Formula & Space group & Method & Shear modulus μ [GPa] & Modulus of elasticity in tension [GPa] & lab value \\
\hline
Th5Si4 & Pnma, #62 & r2SCAN & 40 & 104 & - \\
Cs2Hf11TaTe8 & Cmmm & r2SCAN+rVV10 & 28 & 69 & - \\
α-PtO2 & P-3m1, #164 & r2SCAN & 51 & 124 & - \\
Pd4Pt3In & C2/m, #12 & r2SCAN & 60 & 163 & - \\
chalcopyrite In0.5Al0.5As & - & r2SCAN & 36 & 92 & - \\
BaBAsO5 & P3121 & r2SCAN & 44 & 113 & - \\
TiGe2O6 & Cc & r2SCAN & 16 & 37 & - \\
MoSiO5 & P4/n, #85 & r2SCAN+U+rVV10 & 59 & 131 & - \\
SrZrRu3Sn2 & P4/nmm, #129 & r2SCAN+rVV10 & 47 & 122 & - \\
Sc3O & P6_322, #182 & r2SCAN & 53 & 133 & - \\
CaFe6Al6 & Immm & r2SCAN & 80 & 195 & - \\
Ba2GaTaO6 & Fm-3m, #225 & r2SCAN & 93 & 236 & - \\
Ni3Ir2Pt2 & R-3m, #166 & r2SCAN & 116 & 302 & - \\
Sc2TiO5 & Pnma, #62 & r2SCAN & 74 & 196 & - \\
Lu3C2 & C2/m, #12 & r2SCAN & 64 & 155 & - \\
TiPd3 & P6_3/mmc, #194 & r2SCAN & 65 & 175 & - \\
Ti2GeO6 & P-1, #2 & r2SCAN & 37 & 95 & - \\
Hf6C5O & C2/m, #12 & r2SCAN & 191 & 454 & - \\
Mg3InTi12N12S6 & P-31m, #162 & r2SCAN & 62 & 142 & - \\
PdGeSb & P21/c & r2SCAN & 46 & 121 & - \\
LiSr5GdMg5O12 & P2_1/m, #11 & r2SCAN & 67 & 168 & - \\
Eu2BeSi3 & P63/mmc & r2SCAN & 54 & 128 & - \\
Dy3Sc2Ga3O12 & Ia-3d, #230 & r2SCAN & 83 & 214 & - \\
Sm3AlS6 & Cmc2_1, #36 & r2SCAN & 30 & 80 & - \\
Al2TiO5 & C2/m, #12 & r2SCAN & 76 & 194 & Al2TiO5 (Cmcm): Young's modulus 17 GPa (ceramic) \\
Sr15SnW8O40 & P1 & r2SCAN & 49 & 122 & - \\
CaBAsO5 & P3_1, #144 & r2SCAN & 57 & 144 & - \\
K9Hg5TlTe5 & P1, #1 & r2SCAN+rVV10 & 8 & 22 & - \\
Li2MgSnSe4 & I-42m, #121 & r2SCAN+rVV10 & 15 & 39 & - \\
ThPt3 & Pm-3m & r2SCAN & 40 & 112 & - \\
MnNi & Pnma, #62 & r2SCAN & 71 & 183 & - \\
Y5Ni2Bi & I4/mcm & r2SCAN & 22 & 59 & - \\